DFT results

DFT-r2SCAN run on Ca6Cr2N6H in R-3 finished: rate of change of the band gap with pressure = -16.3 meV/GPa, theoretical band gap volume deformation potential = 1.54 eV, theoretical volume deformation potential of the minimum direct band gap = 0.81 eV, volume dependence of the magnetic moment, ∂ln m/∂ln V = 3.91, bulk modulus −V(∂P/∂V) = 94.5 GPa
r2SCAN+rVV10 run on Sr4Bi2O in P21/m finished: rate of change of the band gap with pressure = 91.5 meV/GPa, theoretical band gap volume deformation potential = -2.38 eV, theoretical volume deformation potential of the minimum direct band gap = -2.38 eV, bulk modulus −V(∂P/∂V) = 26.0 GPa
DFT-r2SCAN run on MgCr2Se4 in Fd-3m finished: rate of change of the band gap with pressure = 27.3 meV/GPa, theoretical band gap volume deformation potential = -1.96 eV, theoretical volume deformation potential of the minimum direct band gap = -1.63 eV, volume dependence of the magnetic moment, ∂ln m/∂ln V = 0.45, bulk modulus −V(∂P/∂V) = 71.7 GPa
DFT-r2SCAN run on CaB2S3O13 in P21/m finished: rate of change of the band gap with pressure = 106 meV/GPa, theoretical band gap volume deformation potential = -4.14 eV, theoretical volume deformation potential of the minimum direct band gap = -4.57 eV, bulk modulus −V(∂P/∂V) = 39.1 GPa
r2SCAN+U run on CrV5O12 in C2 finished: rate of change of the band gap with pressure = -34.0 meV/GPa, theoretical band gap volume deformation potential = 2.51 eV, theoretical volume deformation potential of the minimum direct band gap = 2.77 eV, volume dependence of the magnetic moment, ∂ln m/∂ln V = 0.15, bulk modulus −V(∂P/∂V) = 73.9 GPa
r2SCAN+rVV10 run on C22H18CoN2O10 in P-1 finished: rate of change of the band gap with pressure = -124 meV/GPa, theoretical band gap volume deformation potential = 2.49 eV, theoretical volume deformation potential of the minimum direct band gap = 2.77 eV, volume dependence of the magnetic moment, ∂ln m/∂ln V = 0.04, bulk modulus −V(∂P/∂V) = 20.1 GPa
r2SCAN+U run on La2CoMnO6 in C2/m finished: rate of change of the band gap with pressure = 5.7 meV/GPa, theoretical band gap volume deformation potential = -0.99 eV, theoretical volume deformation potential of the minimum direct band gap = -1.33 eV, volume dependence of the magnetic moment, ∂ln m/∂ln V = 0.21, bulk modulus −V(∂P/∂V) = 173 GPa
DFT-r2SCAN run on K4P4O12·2H2O in P-1 finished: rate of change of the band gap with pressure = 132 meV/GPa, theoretical band gap volume deformation potential = -3.44 eV, theoretical volume deformation potential of the minimum direct band gap = -3.44 eV, bulk modulus −V(∂P/∂V) = 26.1 GPa
r2SCAN+U+rVV10 run on TiCl3 in C2/c finished: rate of change of the band gap with pressure = -94.1 meV/GPa, theoretical band gap volume deformation potential = 1.60 eV, theoretical volume deformation potential of the minimum direct band gap = 1.70 eV, volume dependence of the magnetic moment, ∂ln m/∂ln V = 0.06, bulk modulus −V(∂P/∂V) = 17.0 GPa
DFT-r2SCAN run on InAsO4 in I41/a finished: rate of change of the band gap with pressure = 52.5 meV/GPa, theoretical band gap volume deformation potential = -7.99 eV, theoretical volume deformation potential of the minimum direct band gap = -7.91 eV, bulk modulus −V(∂P/∂V) = 152 GPa
r2SCAN+rVV10 run on KCeCl5 in C2/c finished: rate of change of the band gap with pressure = -83.9 meV/GPa, theoretical band gap volume deformation potential = 0.50 eV, theoretical volume deformation potential of the minimum direct band gap = 0.47 eV, bulk modulus −V(∂P/∂V) = 5.9 GPa
r2SCAN+rVV10 run on SeS2 in C2 finished: rate of change of the band gap with pressure = -188 meV/GPa, theoretical band gap volume deformation potential = 2.21 eV, theoretical volume deformation potential of the minimum direct band gap = 2.21 eV, bulk modulus −V(∂P/∂V) = 11.8 GPa
DFT-r2SCAN run on BaMnO2Se in Cmcm finished: rate of change of the band gap with pressure = 9.4 meV/GPa, theoretical band gap volume deformation potential = -0.41 eV, theoretical volume deformation potential of the minimum direct band gap = -0.41 eV, volume dependence of the magnetic moment, ∂ln m/∂ln V = 0.19, bulk modulus −V(∂P/∂V) = 43.8 GPa
DFT-r2SCAN run on ScAl3C3 in P63/mmc finished: rate of change of the band gap with pressure = -6.2 meV/GPa, theoretical band gap volume deformation potential = 1.10 eV, theoretical volume deformation potential of the minimum direct band gap = 0.19 eV, bulk modulus −V(∂P/∂V) = 176 GPa
r2SCAN+U run on Bi2InCrO6 in P21/c finished: rate of change of the band gap with pressure = 14.2 meV/GPa, theoretical band gap volume deformation potential = -2.37 eV, theoretical volume deformation potential of the minimum direct band gap = -2.37 eV, volume dependence of the magnetic moment, ∂ln m/∂ln V = 0.16, bulk modulus −V(∂P/∂V) = 167 GPa
DFT-r2SCAN run on Sr2ScSbO6 in C2/m finished: rate of change of the band gap with pressure = 50.6 meV/GPa, theoretical band gap volume deformation potential = -8.04 eV, theoretical volume deformation potential of the minimum direct band gap = -8.03 eV, bulk modulus −V(∂P/∂V) = 159 GPa
DFT-r2SCAN run on RhAsP in P21 finished: rate of change of the band gap with pressure = 3.2 meV/GPa, theoretical band gap volume deformation potential = -0.52 eV, theoretical volume deformation potential of the minimum direct band gap = -0.36 eV, bulk modulus −V(∂P/∂V) = 161 GPa
DFT-r2SCAN run on SrPdP2O7 in Imma finished: rate of change of the band gap with pressure = -35.5 meV/GPa, theoretical band gap volume deformation potential = 2.33 eV, theoretical volume deformation potential of the minimum direct band gap = 2.29 eV, bulk modulus −V(∂P/∂V) = 65.6 GPa
r2SCAN+rVV10 run on (NH4)2Cu3(PO3F)4 in P21/c finished: rate of change of the band gap with pressure = 4.2 meV/GPa, theoretical band gap volume deformation potential = -0.16 eV, theoretical volume deformation potential of the minimum direct band gap = -0.20 eV, volume dependence of the magnetic moment, ∂ln m/∂ln V = 0.00, bulk modulus −V(∂P/∂V) = 38.7 GPa
r2SCAN+rVV10 run on Al2Se2S in Imm2 finished: rate of change of the band gap with pressure = -84.2 meV/GPa, theoretical band gap volume deformation potential = 2.99 eV, theoretical volume deformation potential of the minimum direct band gap = 2.99 eV, bulk modulus −V(∂P/∂V) = 35.5 GPa
DFT-r2SCAN run on BaTi2O5 in C2 finished: rate of change of the band gap with pressure = -10.8 meV/GPa, theoretical band gap volume deformation potential = 1.39 eV, theoretical volume deformation potential of the minimum direct band gap = 1.30 eV, bulk modulus −V(∂P/∂V) = 129 GPa
DFT-r2SCAN run on ZnBeSi2N4 in I-4 finished: rate of change of the band gap with pressure = 2.2 meV/GPa, theoretical band gap volume deformation potential = -0.48 eV, theoretical volume deformation potential of the minimum direct band gap = -0.49 eV, bulk modulus −V(∂P/∂V) = 224 GPa
DFT-r2SCAN run on Ta2O5 in Cmcm finished: rate of change of the band gap with pressure = 15.8 meV/GPa, theoretical band gap volume deformation potential = -1.77 eV, theoretical volume deformation potential of the minimum direct band gap = -2.30 eV, bulk modulus −V(∂P/∂V) = 112 GPa
DFT-r2SCAN run on Ca2YRuO6 in Pc finished: rate of change of the band gap with pressure = -4.8 meV/GPa, theoretical band gap volume deformation potential = 0.69 eV, theoretical volume deformation potential of the minimum direct band gap = 0.71 eV, volume dependence of the magnetic moment, ∂ln m/∂ln V = 0.09, bulk modulus −V(∂P/∂V) = 143 GPa